First-principles data

* HfZrO4 (I-4m2): GGA-PBE GH 39.97 GPa, isotropic Young's modulus in the Voigt–Reuss–Hill (VRH) scheme 111.7 GPa, elastic constant C11 331.1 GPa, elastic constant C12 103.2 GPa, elastic constant C13 139.0 GPa
* Nb4N (Pm-3m): SevenNet-0 (machine-learned potential) GH 31.71 GPa, isotropic Young's modulus in the Voigt–Reuss–Hill (VRH) scheme 89.97 GPa, elastic constant C11 241.5 GPa, elastic constant C12 155.4 GPa, elastic constant C44 25.80 GPa